Calculated properties

Task: estimate the rev-vdW-DF2 result for the surface reaction RhH(PF3)4* → Rh(PF3)4* + H* on the Si-terminated MnP-type RhSi(011) surface (axes b < a < c).
Answer: rhodium-hydrogen distance in the activated complex (bond being broken) 2.00 Å, transition-state imaginary-mode wavenumber with immobile slab atoms, sign dropped 340 1/cm, Bader charge on the adsorbate in the transition state (net) -0.40 e and E_ZPE(TS) − E_ZPE(IS) -0.08 eV

Task: estimate the rev-vdW-DF2 result for the reaction RhHF5* → RhF5* + H* on Rh(111).
Answer: rhodium-hydrogen distance in the activated complex (bond being broken) 2.28 Å, transition-state imaginary-mode wavenumber with immobile slab atoms, sign dropped 370 1/cm, Bader charge on the adsorbate in the transition state (net) -1.41 e and E_ZPE(TS) − E_ZPE(IS) -0.02 eV